{"compound": "sapphire (aluminum oxide)", "system": "Os-on-Al substitution, charge 0, spin 1/2, about C3 symmetry, nucleus: Al with 6 O at 1.84 to 2.03 Å, 2.69 Å from the atom with the most spin", "method": "DFT-HSE06", "²⁷Al nuclear quadrupole coupling constant (NQCC) [MHz]": 4.62, "quadrupolar asymmetry parameter η_Q": 0.00, "N↑ − N↓ in the atom's Voronoi cell [electrons]": 0.003, "PAW-sphere p spin population of the atom [electrons]": -0.002}
{"compound": "wurtzite AlN", "space_group": "P63mc", "system": "Zr on Al's site next to a vacancy of N, charge -1, spin 1/2, about Cs symmetry, nucleus: Al with 4 N at 1.87 to 1.90 Å, 5.3 Å from the atom with the most spin, mean of 2 alike", "method": "r²SCAN on HSE06 geometries", "remark": "the sign means little, as η is near 1", "²⁷Al nuclear quadrupole coupling constant (NQCC) [MHz]": 2.08}